PBEsol gives ordered Hf0.5Ti0.5Si (No. 11) a formation enthalpy of -0.85 eV/atom.
TPSS predicts that CdCl4Na2 (No. 55) (remark: doubtful: it includes the strain energy of another functional's geometry) has a formation enthalpy of -1.53 eV/atom.
r2SCAN+rVV10 predicts that AuIn4 (C2/m) (remark: doubtful: it includes the strain energy of another functional's geometry) has a formation enthalpy of -0.09 eV/atom.
r2SCAN gives chalcopyrite AgAlSe2 a formation enthalpy of -0.74 eV/atom.